Computed values

When the ligand transfer F* + AlF(CH3)2 → CH3* + AlF2(CH3), which hands CH3 to a top Si atom (originally bonded to 3 O and 1 F) on low-cristobalite SiO$_2$(101) with 4.9 F per nm² (1.63 nm² surface cell) is calculated with transition-state theory on ωB97M-V//r²SCAN+rVV10 (remark: r2SCAN+rVV10 missed its lab check on barriers; a higher saddle may lie on the way), the log10 of the rate of passing over the activation barrier in s⁻¹ per available site, gas reactant at 1 Torr, 150 °C is -5.1, the log10 of the rate of passing over the activation barrier in s⁻¹ per available site, gas reactant at 1 Torr, 250 °C is -4.2, the log10 of the rate of passing over the activation barrier in s⁻¹ per available site, gas reactant at 1 Torr, 350 °C is -3.6, the log10 of the kinetic constant in s⁻¹ for the adsorbed molecule passing over the barrier at 150 °C is 0.2, the log10 of the kinetic constant in s⁻¹ for the adsorbed molecule passing over the barrier at 250 °C is 2.2 and the log10 of the kinetic constant in s⁻¹ for the adsorbed molecule passing over the barrier at 350 °C is 3.6.